1. C4H4N8O2 (P21/c), under 1.5 GPa: HSE06+D3(BJ) calculated E_g 3.40 eV
2. VSe2 (P-3m1), spin-restricted: MS-PBEl DOS within ~0.4 eV of E_F 0.631 states/eV per atom
3. ordered Ga0.2Al0.8As0.2Sb0.8 (Imm2): revTPSS hole eff. mass (directional harmonic avg.) 0.169 m0
4. Co3Fe7 (P3m1): PBEsol+DMFT maximum long-time d-shell magnetic moment in the paramagnetic phase 1.580 μ_B, max. instantaneous d moment 2.317 μ_B, mass enhancement m*/m 2.980